Simulation summary

## Y2IrSi2 [C2/m], manganese at the iridium position (MnIr), on 1 of 6 sublattice sites
r²SCAN results
lattice constant a: 10.60 Å
lattice constant b: 4.202 Å
lattice constant c: 10.04 Å
mean distance from the doped site to its 4 nearest neighbours: 2.380 Å
change in volume per atom: -0.328 %